optB86b-vdW gives ScPdPtSn (F4̄3m) a density of electronic states g(E) within roughly 0.2 eV on either side of the Fermi level of 0.491 states/eV per atom and an avg. Fermi velocity v_F of 5.479 10⁵ m/s. r²SCAN gives TaAu (P4/nmm) a density of electronic states g(E) within roughly 0.2 eV on either side of the Fermi level of 0.708 states/eV per atom. HISS gives TiWCoCu (Pmmm) (uniaxially strained by +1% along [001]) a density of electronic states g(E) within roughly 0.2 eV on either side of the Fermi level of 0.567 states/eV per atom, an avg. Fermi velocity v_F of 4.709 10⁵ m/s, a ΔE vs. the undeformed cell of 0.273 meV/atom and a uniaxial stress (+ tensile, − compressive) of 1.264 GPa. HISS predicts that LaAuN (P4/nmm) has a density of electronic states g(E) within roughly 0.2 eV on either side of the Fermi level of 0.183 states/eV per atom, a Voigt–Reuss–Hill shear modulus of 60.54 GPa, an aggregate Young's modulus Y (VRH) of 155.2 GPa, an elastic constant C11 of 202.3 GPa, an elastic constant C12 of 91.88 GPa and an elastic constant C13 of 70.23 GPa. GGA-PBEsol gives SrYGa (I4/mmm) a density of electronic states g(E) within roughly 0.2 eV on either side of the Fermi level of 0.411 states/eV per atom, a Voigt–Reuss–Hill shear modulus of 21.09 GPa, an aggregate Young's modulus Y (VRH) of 52.65 GPa, an elastic constant C11 of 69.89 GPa, an elastic constant C12 of 4.85 GPa and an elastic constant C13 of 24.79 GPa. HSE predicts that Sc₂Co₃Ga (R3̄m) (uniaxially strained by +1% along [11̄00]) has a density of electronic states g(E) within roughly 0.2 eV on either side of the Fermi level of 0.450 states/eV per atom, a ΔE vs. the undeformed cell of 0.577 meV/atom and a uniaxial stress (+ tensile, − compressive) of 1.440 GPa. rVV10 predicts that In3Te4 (R-3m) (-1% biaxial strain in the (0001) plane) has a density of electronic states g(E) within roughly 0.2 eV on either side of the Fermi level of 0.266 states/eV per atom, a ΔE vs. the undeformed cell of 1.206 meV/atom and a half-trace of the in-plane stress tensor (compression negative) of -0.641 GPa. GGA-PBEsol predicts that Ba₂CuZn (R3m) has a density of electronic states g(E) within roughly 0.2 eV on either side of the Fermi level of 0.830 states/eV per atom and an avg. Fermi velocity v_F of 3.946 10⁵ m/s. HSEsol gives AgSn₂ (Fm3̄m) (remark: doubtful) a density of electronic states g(E) within roughly 0.2 eV on either side of the Fermi level of 0.483 states/eV per atom and an avg. Fermi velocity v_F of 11.50 10⁵ m/s. rev-vdW-DF2 gives Y₅RuAl₄ (P4/mmm) (lattice fixed to that of Sc₅RuAl₄) a density of electronic states g(E) within roughly 0.2 eV on either side of the Fermi level of 0.285 states/eV per atom. GGA-PBEsol predicts that SrHg₂In₂ (I4/mmm) (lattice fixed to that of SrHg₂Al₂) has a density of electronic states g(E) within roughly 0.2 eV on either side of the Fermi level of 0.320 states/eV per atom. optB88-vdW gives TaRu₂Ge (Fm3̄m) a density of electronic states g(E) within roughly 0.2 eV on either side of the Fermi level of 1.423 states/eV per atom and an avg. Fermi velocity v_F of 1.926 10⁵ m/s. r²SCAN gives HfNbZnC (P3̄m1) a density of electronic states g(E) within roughly 0.2 eV on either side of the Fermi level of 0.574 states/eV per atom. MS2 predicts that NiAl₅ (C2/m) has a density of electronic states g(E) within roughly 0.2 eV on either side of the Fermi level of 0.375 states/eV per atom. GGA-PBEsol gives Ti4TaAg3Al2 (P4mm) (on the lattice of Ti4TaRu3Al2) a density of electronic states g(E) within roughly 0.2 eV on either side of the Fermi level of 0.981 states/eV per atom, a spin polarization ratio near the Fermi energy of 1.96 % and a maximum site-projected spin moment of 0.469 μB. DFT-LDA gives TiAgAl6 (P4/mmm) a density of electronic states g(E) within roughly 0.2 eV on either side of the Fermi level of 0.600 states/eV per atom. HSE predicts that iron chromium sulfide (C2/m) has a density of electronic states g(E) within roughly 0.2 eV on either side of the Fermi level of 0.223 states/eV per atom. r2SCAN+SOC predicts that Ta₃Cu₂ (I4/mmm) (lattice fixed to that of V₃Cu₂) has a density of electronic states g(E) within roughly 0.2 eV on either side of the Fermi level of 0.484 states/eV per atom. DFT-LDA gives Hf₂SSe₂Te (P3m1) a density of electronic states g(E) within roughly 0.2 eV on either side of the Fermi level of 0.223 states/eV per atom. WC gives CuPtAl₂ (Cmmm) (lattice fixed to that of IrPtAl₂) a density of electronic states g(E) within roughly 0.2 eV on either side of the Fermi level of 0.274 states/eV per atom and an avg. Fermi velocity v_F of 8.192 10⁵ m/s. DFT-LDA predicts that dinickel silicide (Fm3̄m) (lattice fixed to that of Ir₂Si) has a density of electronic states g(E) within roughly 0.2 eV on either side of the Fermi level of 0.794 states/eV per atom, an avg. Fermi velocity v_F of 4.056 10⁵ m/s and a maximum site-projected spin moment of 0.000 μB. WC predicts that V₂Fe (P3̄m1) (under 5 GPa pressure) has a density of electronic states g(E) within roughly 0.2 eV on either side of the Fermi level of 0.587 states/eV per atom. GGA-PBEsol gives SnSiC (P3̄m1) (uniaxially strained by -1.5% along [11̄00]) a density of electronic states g(E) within roughly 0.2 eV on either side of the Fermi level of 0.136 states/eV per atom, a ΔE vs. the undeformed cell of 2.104 meV/atom and a uniaxial stress (+ tensile, − compressive) of -2.554 GPa. GGA-PBEsol predicts that Ta₃Mo₂Co (P4/mmm) has a density of electronic states g(E) within roughly 0.2 eV on either side of the Fermi level of 0.852 states/eV per atom, a Voigt–Reuss–Hill shear modulus of 71.61 GPa, an aggregate Young's modulus Y (VRH) of 195.5 GPa, an elastic constant C11 of 377.7 GPa, an elastic constant C12 of 196.2 GPa and an elastic constant C13 of 157.7 GPa. r²SCAN gives YZrAg4 (Cmmm) a density of electronic states g(E) within roughly 0.2 eV on either side of the Fermi level of 0.437 states/eV per atom, an orientationally averaged unscreened plasma frequency of 2.936 eV and a direction-averaged ρλ of 27.08 10⁻¹⁶ Ω m². MS2 predicts that ZrV₃In₂C₂ (P3m1) has a density of electronic states g(E) within roughly 0.2 eV on either side of the Fermi level of 0.650 states/eV per atom. LDA+SOC gives RuAl₇ (P4/mmm) a density of electronic states g(E) within roughly 0.2 eV on either side of the Fermi level of 0.403 states/eV per atom. DFT-LDA predicts that TiVMoCu (F4̄3m) has a density of electronic states g(E) within roughly 0.2 eV on either side of the Fermi level of 1.191 states/eV per atom and an avg. Fermi velocity v_F of 2.666 10⁵ m/s. GGA-PBEsol gives FeNi₂Te₄ (C2/m) ((001) biaxial strain, ε_∥ = +3%, ε_⊥ = 0) a density of electronic states g(E) within roughly 0.2 eV on either side of the Fermi level of 0.863 states/eV per atom, a spin polarization ratio near the Fermi energy of -29.99 %, a maximum site-projected spin moment of 1.386 μB, a ΔE vs. the undeformed cell of 19.29 meV/atom and a half-trace of the in-plane stress tensor (compression negative) of 4.749 GPa. GGA-PBEsol gives ZrSi₃CGe₃ (R3m) a density of electronic states g(E) within roughly 0.2 eV on either side of the Fermi level of 0.132 states/eV per atom. r²SCAN predicts that ScCo₂BSi (I4mm) has a density of electronic states g(E) within roughly 0.2 eV on either side of the Fermi level of 0.361 states/eV per atom, an orientationally averaged unscreened plasma frequency of 4.993 eV, an in-plane Drude plasma frequency of 4.295 eV, a Drude plasma energy ħω_p along the c axis of 6.156 eV, a direction-averaged ρλ of 11.18 10⁻¹⁶ Ω m² and a resistivity–mean free path product in the basal plane of 14.41 10⁻¹⁶ Ω m². WC gives YRhPtPd (Pmmm) (on the lattice of ScRhPtPd) a density of electronic states g(E) within roughly 0.2 eV on either side of the Fermi level of 0.960 states/eV per atom and an avg. Fermi velocity v_F of 3.716 10⁵ m/s.